{"formula": "MgHfF6", "sg": "R-3, rhombohedral", "xc": "r2SCAN", "V/N [Å³/atom]": 15.0}
{"formula": "TlCeHgSe3", "sg": "Cmcm, orthorhombic", "xc": "r²SCAN+rVV10", "distance between the nearest mercury and selenium atoms [Å]": 2.61, "distance between the nearest cerium and selenium atoms [Å]": 2.99, "distance between the nearest thallium and selenium atoms [Å]": 3.27}